Simulation summary

hybrid DFT (HSE06) gives a sheet of AlInTeSe (remark: doubtful: it includes the strain energy of another functional's geometry) an enthalpy of mixing from the two-dimensional end members In2TeSe and Al2TeSe of the same structure type of -1.065 meV per atom.